DFT results

Q: What does HSE06 give for CoRuTa (P6_3/mmc)?
A: The calculated band gap is 0.00 eV.

Task: estimate the HSE06+D3(BJ) result for NbHf2Se2Te4 (P3m1) (+3% biaxial strain in the (0001) plane).
Answer: calculated band gap 0.00 eV

Q: What does HISS give for Y2La4Ge3Se3 (P-1)?
A: The calculated band gap is 0.00 eV.

Q: What does HSE06+D3(BJ) give for C8H5BrN2O6 (P-1)?
A: The calculated band gap is 3.67 eV.

Q: What does GW (G0W0@r2SCAN) give for cotunnite-type PbF2?
A: The calculated band gap is 6.40 eV.
In experiments on PbF2 (cubic, Fm-3m), the band gap is 5.0 eV.

Task: estimate the HSE06+D3 result for CO2-I (at 4 GPa).
Answer: calculated band gap 8.95 eV

Q: What does r2SCAN+D4 give for In4Ga2Te3Se3 (P3m1) (at 2 GPa)?
A: The calculated band gap is 0.69 eV.

Task: estimate the HSE06 result for GaB3N2As2 (P-6m2) (on the lattice of AlB3N2As2).
Answer: calculated band gap 0.00 eV

Q: What does LAK give for CrAgTe2 (Cm) (remark: not the ground state)?
A: The calculated band gap is 0.00 eV.

Task: estimate the B3LYP result for InAl5As3P3 (P3m1).
Answer: calculated band gap 1.94 eV

Q: What does HSE06 give for ZrBaF6 (Fm-3m) (-0.75% biaxial strain in the (110) plane)?
A: The calculated band gap is 9.18 eV.

Task: estimate the LDA result for Mg2TaN3 (C2/c) (+0.75% uniaxial strain along [010]).
Answer: calculated band gap 1.55 eV

Q: What does GW (G0W0@PBEsol) give for Na2BrI (P4/mmm)?
A: The calculated band gap is 6.06 eV.

Q: What does r2SCANh give for TiCaF6 (Fm-3m) (+2% biaxial strain in the (001) plane)?
A: The calculated band gap is 6.42 eV.

Task: estimate the HSE06 result for Co2Y4Mg3 (P2/m) (+0.75% uniaxial strain along [100]).
Answer: calculated band gap 0.00 eV

Task: estimate the HSE12s result for Hf5Pt4Au (P4/mmm) (on the lattice of Ti5Pt4Au).
Answer: calculated band gap 0.00 eV